DFT results

According to DFT-PBEsol, Li2PdY3 [P4/mmm] has a volume of 23 Å³ per atom.
At the DFT-r2SCAN level, CoWSi [F-43m] shows a volume of 14 Å³ per atom.
At the DFT-PBEsol level, MoPd4Ag [Pmmm] shows a volume of 15 Å³ per atom.
At the DFT-PBEsol level, Nb3Si2 [P4/mbm] (-2% biaxial strain in the (110) plane) shows a volume of 15 Å³ per atom.
At the DFT-r2SCAN level, CaScS2 [R-3m] shows a volume of 20 Å³ per atom.
According to DFT-HSE06, Sn3HfS7Se [R3m] has a volume of 24 Å³ per atom.
According to DFT-PBEsol, ZrTiPd2 [P4/mmm] (-1% biaxial strain in the (001) plane) has a volume of 16 Å³ per atom.
According to DFT-PBEsol, BiSn2Cu [P21/m] has a volume of 23 Å³ per atom.